Task: estimate the r2SCAN+rVV10 result for the reaction HfCpCl3 → C5H4Cl3Hf* + H* (by C-H scission; HfCpCl3 = trichloro(cyclopentadienyl)hafnium) at a full inhibitor layer of butanethiol (bound by BuSH → C4H9S* + ½ H2; 6.1 per nm²), less one molecule per cell, on bare W(110) (1.48 nm² cell) (remark: the inhibitors move aside, over an unknown barrier; the reference layer relaxed to a lower form).
Answer: QTAIM charge of the reacting C atom at the transition state -0.54 e and QTAIM charge of the reacting H atom at the transition state -0.06 e

Task: estimate the r2SCAN+rVV10 result for the reaction Ru(tmm)(CO)3 → Ru(tmm)(CO)2* + CO* (Ru(tmm)(CO)3 = tricarbonyl(trimethylenemethane)ruthenium) at a full inhibitor layer of 1-hexene (bound by BuCHCH2 → C6H11* + ½ H2; 4.4 per nm²) on clean Ru(0001) surface (supercell area of 1.57 nm²) (remark: an unconfirmed saddle; the inhibitors move aside, over an unknown barrier).
Answer: QTAIM charge of the reacting C atom at the transition state 0.54 e

Task: estimate the r2SCAN+rVV10 result for the reaction Al(iBu)3 → C12H26Al* + H* (by C-H scission; Al(iBu)3 = triisobutylaluminium) at a full inhibitor layer of butanethiol (bound by BuSH → C4H9S* + ½ H2; 5.9 per nm²), less one molecule per cell, on clean Mo(110) surface (supercell area of 1.54 nm²) (remark: an unconfirmed saddle).
Answer: QTAIM charge of the reacting C atom at the transition state -0.24 e and QTAIM charge of the reacting H atom at the transition state -0.22 e

Task: estimate the r2SCAN+rVV10 result for the reaction Ru(tmm)(CO)3 → C7H5O3Ru* + H* (by C-H scission; Ru(tmm)(CO)3 = tricarbonyl(trimethylenemethane)ruthenium) at a full inhibitor layer of 3-hexyne (bound by hexyne → C6H9* + ½ H2; 3.0 per nm²) on clean Pt(111) surface (supercell area of 1.67 nm²) (remark: an unconfirmed saddle).
Answer: QTAIM charge of the reacting C atom at the transition state -0.14 e and QTAIM charge of the reacting H atom at the transition state 0.08 e

Q: What does r2SCAN+rVV10 give for the reaction [C4H2S]H* + RuO4 → [C4H2S]ORuO2(OH)* at a full inhibitor layer of thiophene (bound by thiophene → C4H3S* + ½ H2; 4.7 per nm²) on clean Cu(111) surface (supercell area of 1.48 nm²)?
A: The QTAIM charge of the reacting C atom at the transition state is -0.03 e and the QTAIM charge of the reacting H atom at the transition state is 0.18 e.

Q: What does r2SCAN+rVV10 give for the reaction Ru(tmm)(CO)3 → RuC7H6O3* (in which its C bonds to the surface's O; Ru(tmm)(CO)3 = tricarbonyl(trimethylenemethane)ruthenium) on bare a-HfO2 (supercell area of 1.19 nm²) (remark: one patch of a glass that a learned potential made)?
A: The QTAIM charge of the reacting C atom at the transition state is 1.06 e.

Task: estimate the r2SCAN+rVV10 result for the reaction Mo(PhEt)2 → C16H19Mo* + H* (by C-H scission; Mo(PhEt)2 = bis(ethylbenzene)molybdenum) on amorphous WO3 with 4.1 × 10¹⁴ OH/cm² (model of W native oxide) (supercell area of 1.46 nm²) (remark: one patch of a glass that a learned potential made).
Answer: QTAIM charge of the reacting C atom at the transition state -0.17 e and QTAIM charge of the reacting H atom at the transition state 0.59 e

Q: What does r2SCAN+rVV10 give for the reaction O-[C6H11]* + MoO2Cl2 → O-MoOCl2(O[C6H11])* at a full inhibitor layer of 3-hexyne (bound by hexyne + H* → C6H11*; 2.8 per nm²), less one molecule per cell, on w-CoO(0001) with a bridging OH density of 5.7 × 10¹⁴ cm⁻² (Co native oxide model) (supercell area of 1.40 nm²) (remark: an unconfirmed saddle; its electronic state is in doubt)?
A: The QTAIM charge of the reacting C atom at the transition state is 0.74 e and the QTAIM charge of the reacting Mo atom at the transition state is 2.31 e.

Q: What does r2SCAN+rVV10 give for the reaction Ru(tmm)(CO)3 → C7H5O3Ru* + H* (by C-H scission, on the surface's metal atoms; Ru(tmm)(CO)3 = tricarbonyl(trimethylenemethane)ruthenium) on bare tetragonal W2N(001), of the β-Mo2N type (1.46 nm² cell) (remark: the slab has a lower form)?
A: The QTAIM charge of the reacting C atom at the transition state is -0.46 e and the QTAIM charge of the reacting H atom at the transition state is -0.20 e.

Task: estimate the r2SCAN+rVV10 result for the reaction Ru(tmm)(CO)3 → C7H5O3Ru* + H* (by C-H scission; Ru(tmm)(CO)3 = tricarbonyl(trimethylenemethane)ruthenium) on clean Rh(111) surface (supercell area of 0.99 nm²) (remark: other bonds change too; r2SCAN+rVV10's magnetism here may be an artefact).
Answer: QTAIM charge of the reacting C atom at the transition state -0.22 e and QTAIM charge of the reacting H atom at the transition state 0.01 e

Task: estimate the r2SCAN+rVV10 result for the reaction Ru(EtCp)2 → C14H17Ru* + H* (by C-H scission, on the surface's metal atoms; Ru(EtCp)2 = bis(ethylcyclopentadienyl)ruthenium) at a full inhibitor layer of (dimethylamino)dimethyl(octyl)silane (bound by SiMe2(nOct)(NMe2) → SiC12H28N* + ½ H2; 1.1 per nm²) on clean TiN(100) (supercell area of 1.78 nm²).
Answer: QTAIM charge of the reacting C atom at the transition state -0.28 e and QTAIM charge of the reacting H atom at the transition state -0.19 e